Simulation summary

We ran r2SCAN meta-GGA on MgAg2F4 (I4/mmm) and found that its ΔEf is -2.28 eV per atom.
We ran r2SCAN meta-GGA on Ag3CoLa4 (P4/mmm) and found that its ΔEf is -0.18 eV per atom.
When SnAgYb (P-6m2) is calculated with r2SCAN meta-GGA, the ΔEf is -0.58 eV per atom.
We ran r2SCAN meta-GGA on diiron arsenide (Fe2As) (F-43m) and found that its ΔEf is 0.05 eV per atom.
We ran r2SCAN+U on Ba2CuZnMn2F14 (C2/c) and found that its ΔEf is -3.06 eV per atom.
When Au2CdBr4 (I-42m) is calculated with r2SCAN+rVV10, the ΔEf is -0.28 eV per atom.
When In2CuPtLa (P4/nmm) is calculated with r2SCAN meta-GGA, the ΔEf is -0.65 eV per atom.
We ran r2SCAN+rVV10 on MgSbO2Cl (P2_1/m) and found that its ΔEf is -2.03 eV per atom.
In the lab, Cu2SnS3 (phase not stated) shows a formation enthalpy of -263.79 kJ/mol, or -0.45567 eV/atom (298 K, from measured reaction enthalpy plus reference data). When dicopper tin trisulfide (Cu2SnS3) (Fdd2) is calculated with r2SCAN meta-GGA, the ΔEf is -0.42 eV per atom.
We ran r2SCAN+rVV10 on HfAg3RbSe4 (P-43m) and found that its ΔEf is -0.78 eV per atom.
When RuTh2Se (R-3m) is calculated with r2SCAN+rVV10, the ΔEf is -1.19 eV per atom.
When La5As4Se (I4/mmm) is calculated with r2SCAN+rVV10, the ΔEf is -1.96 eV per atom.
We ran r2SCAN+rVV10 on Ba2InUS6 (P21/c) and found that its ΔEf is -1.81 eV per atom.
We ran r2SCAN+rVV10 on AgYbFr2Cl6 (Fm-3m) and found that its ΔEf is -2.11 eV per atom.
When Ca2BaCs3I9 (P-3m1) is calculated with r2SCAN+rVV10, the ΔEf is -1.83 eV per atom.
We ran r2SCAN meta-GGA on Zn5Cu (Amm2) and found that its ΔEf is -0.06 eV per atom.
We ran r2SCAN meta-GGA on PrNaGeS4 (P2_1/m) and found that its ΔEf is -1.37 eV per atom.
We ran r2SCAN meta-GGA on Pt2Ru2Ni (I4/mmm) and found that its ΔEf is -0.05 eV per atom.
When Pu3TlCs2O12 (C2/m) is calculated with r2SCAN+U, the ΔEf is -2.25 eV per atom.
Experimentally, Tl3Yb (Pm-3m) has a formation enthalpy of -26.21 kcal/mol (AuCu3 type, 298 K, DTA). When AuCu3-type Tl3Yb is calculated with r2SCAN meta-GGA, the ΔEf is -0.29 eV per atom.
When AlAg3Y4 (Pmm2) is calculated with r2SCAN meta-GGA, the ΔEf is -0.32 eV per atom.
When Pt2Ni3Fe (Fmmm) is calculated with r2SCAN meta-GGA, the ΔEf is -0.09 eV per atom.
We ran r2SCAN meta-GGA on SnNbScC (P6_3mc) and found that its ΔEf is -0.68 eV per atom.
When CsCdCmSe3 (Cmcm) is calculated with r2SCAN+rVV10, the ΔEf is -1.55 eV per atom.
When Pd2ScLa (R-3m) is calculated with r2SCAN meta-GGA, the ΔEf is -0.80 eV per atom.
When monoclinic neodymium aluminum borate (C2/c) is calculated with r2SCAN meta-GGA, the ΔEf is -3.06 eV per atom.
We ran r2SCAN+rVV10 on RbAgPu2Br8 (P2/m) and found that its ΔEf is -1.63 eV per atom.
We ran r2SCAN meta-GGA on Al13Au9Sr4 (P-6m2) and found that its ΔEf is -0.64 eV per atom.
When URb2I4Cl2 (C2/m) is calculated with r2SCAN+U, the ΔEf is -1.68 eV per atom.
When Ca3Au4Al7 (C2/m) is calculated with r2SCAN meta-GGA, the ΔEf is -0.62 eV per atom.
We ran r2SCAN+rVV10 on Hf4SiTe5 (C2/m) and found that its ΔEf is -0.88 eV per atom.
When Cs4HBr2F (P2/m) is calculated with r2SCAN+rVV10, the ΔEf is -1.78 eV per atom.